First-principles data

We ran rigid-ion Morse (force field) on TiSiO4 [P63mc, hexagonal] (remark: without LO-TO splitting) and found that its highest-frequency Γ mode without LO–TO splitting is 1057 cm⁻¹.

We ran HSE06 on Co3Fe2Mn [P4/mmm, tetragonal] (remark: without LO-TO splitting) and found that its highest-frequency Γ mode without LO–TO splitting is 307 cm⁻¹.